Computed values

[r²SCAN] C vacancy with added 3 H near the interface of nitrided SiO2 on the polar faces of 4H-SiC, 3.8 Å from interface 1 into the 4H-SiC, Si-face (0001) 4H-SiC in contact with nitrided SiO2 (remark: one site in one model; shallow levels aren't counted): stable charge with the Fermi level at the VBM of 4H-SiC = 1 e, stable charge with the Fermi level at the CBM of 4H-SiC = -1 e